Simulation summary

free-standing (110) slab of polar orthorhombic (Pca21) Hf0.5Zr0.5O2 with 8 cation layers, polar c axis, layer-by-layer Hf/Zr ordering, 1 adsorbed NH3 per face per 37 Å² surface unit cell by LDA on r2SCAN+rVV10 geometries (remark: not checked against measurements) -> E_surf (mean of both faces, relative to the crystal and free NH3 at 0 K) 1.05 J m-2, energy above the monoclinic bulk (space group P21/c), with NH3 referenced to the free molecule at 0 K 344.3 meV per cation, E(parent bulk) − E(monoclinic P21/c bulk) 43.9 meV per cation, [E(slab + n NH3) − E(bare slab) − n E(NH3)]/n -1.696 eV
substrate-free HfO2 film 8 cation layers thick, cut parallel to the (-101) plane of the monoclinic P21/c crystal, each surface carrying 3 added NH3 per 35 Å² by r2SCAN on r2SCAN+rVV10 geometries (remark: not checked against measurements) -> E_surf (mean of both faces, relative to the crystal and free NH3 at 0 K) 0.32 J m-2, energy above the monoclinic bulk (space group P21/c), with NH3 referenced to the free molecule at 0 K 87.3 meV per cation, [E(slab + n NH3) − E(bare slab) − n E(NH3)]/n -0.933 eV
unsupported 5-cation-layer ZrO2 (112) slab cleaved from the tetragonal P42/nmc phase, indexing cell: 3.6 × 3.6 × 5.2 Å, adsorbates: none, symmetry: constrained by HSE06 on r2SCAN+rVV10 geometries (remark: not checked against measurements; keeps its phase only while its symmetry is held) -> E_surf (mean of both faces) 1.65 J m-2, ΔE vs. bulk monoclinic (P21/c) 856.7 meV per cation, absolute vacuum-level difference between the two surfaces 0.00 eV